[r2SCAN+rVV10] C6H14F4N2O2Zr (P-1): EFG V_zz (Zr) = 9.31 ×10²¹ V/m², η of the EFG at Zr = 0.82, magnitude of C_Q(Zr) = 39.6 MHz, highest nuclear quadrupole resonance frequency of zirconium = 10.8 MHz
[r²SCAN] Zr3RhC (zirconium rhodium carbide) (Cmcm): EFG V_zz (Rh) = 7.94 ×10²¹ V/m², η of the EFG at Rh = 0.34, EFG V_zz (C) = 0.33 ×10²¹ V/m², η of the EFG at C = 0.47
[r²SCAN] Fr3Lu(PO4)2 (P-3m1): EFG V_zz (Lu) = 14.2 ×10²¹ V/m², η of the EFG at Lu = 0.00, magnitude of C_Q(Lu) = 1195 MHz, highest nuclear quadrupole resonance frequency of lutetium = 256 MHz, EFG V_zz (P) = -1.71 ×10²¹ V/m², η of the EFG at P = 0.00
[r²SCAN] Pd2PtTe4 (palladium platinum telluride) (C2/m): EFG V_zz (Pd) = 1.76 ×10²¹ V/m², η of the EFG at Pd = 0.46, magnitude of C_Q(Pd) = 28.1 MHz, highest nuclear quadrupole resonance frequency of palladium = 8.13 MHz